* Ba₂Cu₂CoO₂S₂ (I4/mmm, no. 139): Boltzmann equation in the hybrid HSE06 (remark: without scattering by spins) max-to-min anisotropy ratio of the phonon thermal conductivity at 300 K from HSE06 BTE calculations 2.21, κL along the lowest-κ direction at 300 K (HSE06, BTE) 1.22 W m⁻¹ K⁻¹, HSE06 lattice thermal conductivity κ_lat at 300 K, averaged over x, y and z 2.21 W m⁻¹ K⁻¹
* InAlSb₂ (P4̄m2, no. 115): Boltzmann equation in the hybrid HSE06 max-to-min anisotropy ratio of the phonon thermal conductivity at 300 K from HSE06 BTE calculations 1.28, κL along the lowest-κ direction at 300 K (HSE06, BTE) 15.28 W m⁻¹ K⁻¹, mean fractional phonon linewidth ⟨Γ/ω⟩ at T = 300 K from HSE06 0.5 %, average lattice thermal conductivity at 300 K from the Boltzmann transport equation (HSE06) 18.17 W m⁻¹ K⁻¹
* Ho3OsO7 (C2221): Boltzmann equation in the hybrid HSE06 (remark: without scattering by spins) max-to-min anisotropy ratio of the phonon thermal conductivity at 300 K from HSE06 BTE calculations 1.55, κL along the lowest-κ direction at 300 K (HSE06, BTE) 1.99 W m⁻¹ K⁻¹, HSE06 lattice thermal conductivity κ_lat at 300 K, averaged over x, y and z 2.38 W m⁻¹ K⁻¹
* stannite CuZn₂GaSe₄ (I4̄2m, no. 121): Boltzmann equation in the hybrid HSE06 max-to-min anisotropy ratio of the phonon thermal conductivity at 300 K from HSE06 BTE calculations 1.13, κL along the lowest-κ direction at 300 K (HSE06, BTE) 8.12 W m⁻¹ K⁻¹, mean ratio of phonon linewidth to phonon frequency at 300 K from the Boltzmann equation with HSE06 force constants 1.42 %, average lattice thermal conductivity at 300 K from the Boltzmann transport equation (HSE06) 8.48 W m⁻¹ K⁻¹, average lattice thermal conductivity at 300 K for a grain size of 20 nm (HSE06) 2.04 W m⁻¹ K⁻¹
* FeGa₂Se₄ (P4̄2m, no. 111): Boltzmann equation in the hybrid HSE06 (remark: without scattering by spins) max-to-min anisotropy ratio of the phonon thermal conductivity at 300 K from HSE06 BTE calculations 1.43, κL along the lowest-κ direction at 300 K (HSE06, BTE) 8.60 W m⁻¹ K⁻¹, HSE06 lattice thermal conductivity κ_lat at 300 K, averaged over x, y and z 11.06 W m⁻¹ K⁻¹
* CaMnSi (P4/nmm): Boltzmann equation in the hybrid HSE06 (remark: without scattering by spins, k-mesh untested) max-to-min anisotropy ratio of the phonon thermal conductivity at 300 K from HSE06 BTE calculations 1.43, κL along the lowest-κ direction at 300 K (HSE06, BTE) 6.82 W m⁻¹ K⁻¹, HSE06 lattice thermal conductivity κ_lat at 300 K, averaged over x, y and z 8.76 W m⁻¹ K⁻¹
* NiGeO₃ (R3̄, no. 148): Boltzmann equation in the hybrid HSE06 (remark: without scattering by spins) max-to-min anisotropy ratio of the phonon thermal conductivity at 300 K from HSE06 BTE calculations 1.13, κL along the lowest-κ direction at 300 K (HSE06, BTE) 15.58 W m⁻¹ K⁻¹, average lattice thermal conductivity at 300 K from the Boltzmann transport equation (HSE06) 16.98 W m⁻¹ K⁻¹, average lattice thermal conductivity at 300 K for a grain size of 20 nm (HSE06) 5.4 W m⁻¹ K⁻¹